Computed values

La₃NTe₃ (Pnma, orthorhombic) was studied in r2SCAN, where its atomic volume equals 32 Å3/atom.
PtTi₁₅O₃₂ (Fmmm, orthorhombic) was studied in r2SCAN, where its shear modulus equals 115 GPa and its Young's modulus equals 297 GPa.
Helium at an interstitial site (Heᵢ) in Ti₃N₄ (P6₃/m, hexagonal) was studied in r2SCAN, where its M_tot(host cell + one He atom) − M_tot(host cell) equals 0.00 μB.
Ba16GdSc15O40 (Pm) was studied in HSE06, where its calculated band gap Eg equals 3.8 eV.